{"formula": "titanium disilicide", "sg": "Cmcm", "case": "Ti-rich by 0.2 at.%", "xc": "PBEsol + transition-state theory with r2SCAN vibrations", "remark": "the same calculation in r2SCAN missed its lab check on diffusion in compounds; leaves out a mechanism that could be faster; a lower path may exist", "local Arrhenius slope −kB ∂ln D/∂(1/T) at 300 °C for net-transport, non-tracer D of whole formula units along c [eV]": 5.14, "log10 of the mass-transport (not tracer) diffusion coefficient of whole formula units in cm²/s at 100 °C along the c axis": -66.7, "log10 of the mass-transport (not tracer) diffusion coefficient of whole formula units in cm²/s at 300 °C along the c axis": -42.5, "log10 of the mass-transport (not tracer) diffusion coefficient of whole formula units in cm²/s at 400 °C along the c axis": -35.8}